r²SCAN gives a neutral F vacancy (1-fold site) in PdTl2F5 [P4/mmm] (32-atom cell, from the pure elements) (remark: doubtful) a defect formation enthalpy ΔH$_f$ of 2.96 eV.

rVV10 gives a neutral selenium vacancy (VSe) (site 2 of 3) in ordered SnPtS$_{2.5}$Se$_{1.5}$ [Pm] (24-atom cell, from the pure elements) a defect formation enthalpy ΔH$_f$ of 1.85 eV.

r²SCAN predicts that a neutral Te-on-Sb antisite in La6Sb2AsTe3 [P-1] (36-atom cell, from the pure elements) has a defect formation enthalpy ΔH$_f$ of -0.53 eV.

PET-OMat-S (machine-learned potential) gives a neutral gold-on-indium antisite defect (AuIn) (4-fold site) in Sn$_3$Au$_3$CuIn$_2$ [P3m1] (36-atom cell, from the pure elements) a defect formation enthalpy ΔH$_f$ of 0.19 eV.

r2SCAN+rVV10 predicts that a neutral Pd vacancy (6-fold site) in Pd2AgS3 [P-3m1] (36-atom cell, from the pure elements) (remark: doubtful: it includes the strain energy of another functional's geometry) has a defect formation enthalpy ΔH$_f$ of 3.24 eV.

PET-OMAD-S (machine-learned potential) gives a neutral aluminum-on-gallium antisite defect (AlGa) (next to 4 N) in Al$_6$Ga$_2$N$_7$P [P3m1] (48-atom cell, from the pure elements) a defect formation enthalpy ΔH$_f$ of -1.71 eV.

LAK predicts that a neutral zirconium vacancy (VZr) in TiZrSi [P31m] (27-atom cell, from the pure elements) (remark: doubtful: it includes the strain energy of another functional's geometry) has a defect formation enthalpy ΔH$_f$ of 4.76 eV.

SevenNet-l3i5 (machine-learned potential) gives a neutral P vacancy (site 3 of 4) in In3Al3P4Sb2 [P1] (48-atom cell, from the pure elements) a defect formation enthalpy ΔH$_f$ of 2.37 eV.

GGA-PBEsol predicts that a neutral nickel vacancy (VNi) (next to 2 Co and 10 Ni) in Ni$_7$Co [Fm-3m] (32-atom cell, Ni-rich) has a defect formation enthalpy ΔH$_f$ of 1.77 eV.

rVV10 gives a neutral oxygen interstitial (O$_{\mathrm{i}}$) in PtSn$_3$S$_4$Se$_4$ [Pm] (24-atom cell, from the pure elements) a defect formation enthalpy ΔH$_f$ of -1.14 eV.

MACE-MPA-0 (machine-learned potential) gives a neutral scandium vacancy (VSc) in Al$_4$ScY$_5$ [P4/mmm] (40-atom cell, from the pure elements) a defect formation enthalpy ΔH$_f$ of 1.50 eV.

BLYP gives a neutral native tin interstitial (Sn$_{\mathrm{i}}$) in SnSi$_4$CGe$_4$ [I-4m2] (50-atom cell, from the pure elements) (remark: doubtful: it includes the strain energy of another functional's geometry) a defect formation enthalpy ΔH$_f$ of 5.33 eV.

r2SCAN+SOC predicts that a neutral Se-on-Te antisite in CdZn2SeTe2 [C222] (24-atom cell, from the pure elements) (remark: doubtful: it includes the strain energy of another functional's geometry) has a defect formation enthalpy ΔH$_f$ of -0.47 eV.

rVV10 gives a neutral sulfur-on-selenium antisite defect (S$_{\mathrm{Se}}$) (site 1 of 2) in VMo$_3$S$_6$Se$_2$ [P3m1] (36-atom cell, from the pure elements) a defect formation enthalpy ΔH$_f$ of -0.62 eV.

PET-OMat-S (machine-learned potential) predicts that a neutral tin-on-selenium antisite defect (SnSe) (site 2 of 2) in Sn$_5$GeSe$_6$ [C2/m] (36-atom cell, from the pure elements) has a defect formation enthalpy ΔH$_f$ of 1.53 eV.

rMS-RPBEl predicts that a neutral barium vacancy (VBa) (9-fold site) in AlBa$_2$Te$_4$ [P2$_1$/m] (28-atom cell, from the pure elements) (remark: doubtful: it includes the strain energy of another functional's geometry) has a defect formation enthalpy ΔH$_f$ of 4.99 eV.